parallel bilayer of WSi2N4 on MoSi2N4 in AbBcBbA AbBcBbA stacking, stacking written from the bottom layer up, anion sites capitalized, lattice mismatch fully accommodated by strain by rev-vdW-DF2 (remark: not checked against measurements) → Δφ (electrostatic potential in vacuum, above minus below) 1.2 mV
R-stacked bilayer of trigonal prismatic WSe₂ with the top-layer anions directly above the bottom-layer metal atoms, layers pressed together at 4 GPa, registry given from bottom to top, anions as capital letters by HSE06-D3(BJ) on r2SCAN+rVV10 geometries (remark: not checked against measurements) → Δφ (electrostatic potential in vacuum, above minus below) -92.4 mV
parallel bilayer of PtS2 on HfS2 in AbC CaB stacking, stacking written from the bottom layer up, anion sites capitalized, lattice mismatch fully accommodated by strain by optB86b-vdW (remark: not checked against measurements) → Δφ (electrostatic potential in vacuum, above minus below) 80.6 mV
6-layer stack of BN in Ab Bc Ab Bc Ab Bc stacking, stacking listed bottom to top, anions in uppercase by HSE06-D3(BJ) on r2SCAN+rVV10 geometries (remark: not checked against measurements) → Δφ (electrostatic potential in vacuum, above minus below) 110.1 mV, vertical electric polarisation P_2D (upwards taken as positive) 0.975 pC/m
180°-twisted SnSe₂ bilayer with AbC AcB stacking, layers pressed together at 4 GPa, registry given from bottom to top, anions as capital letters by HSE06-D3(BJ) on r2SCAN+rVV10 geometries (remark: not checked against measurements) → Δφ (electrostatic potential in vacuum, above minus below) 50.4 mV
an antiparallel bilayer of boron phosphide on WS2 in AbA Ac stacking, sites lettered from the bottom, anions in capitals, strained to a common lattice by optB86b-vdW (remark: not checked against measurements) → Δφ (electrostatic potential in vacuum, above minus below) 100.4 mV
parallel bilayer of GaSe-type AlS on H-MoTe2 in AbA BccB stacking, stacking written from the bottom layer up, anion sites capitalized, lattice mismatch fully accommodated by strain by HSE06-D3(BJ) on r2SCAN+rVV10 geometries (remark: not checked against measurements) → Δφ (electrostatic potential in vacuum, above minus below) 61.5 mV
180°-twisted PtSe₂ bilayer with AbC AcB stacking, layers pressed together at 8 GPa, registry given from bottom to top, anions as capital letters by optB86b-vdW (remark: not checked against measurements) → Δφ (electrostatic potential in vacuum, above minus below) 139.7 mV, interlayer shear phonon frequency with the layers treated as rigid 31.3 cm-1, rigid-layer breathing mode frequency 57.1 cm-1, interlayer electrostatic potential difference (top minus bottom, averaged over each layer's atoms) 121.9 mV